{"formula": "one Na atom on a free-standing 1H-MoTe2 monolayer with a top-bottom Te vacancy pair at the closest possible separation", "case": "at its landing site", "xc": "r2SCAN+rVV10", "atoms-in-molecules (AIM) charge on Na [e]": 0.87, "Hirshfeld spin moment of Na [μB]": 0.00, "net spin moment [μB]": 1, "d_min(Na–Mo) [angstrom]": 3.28}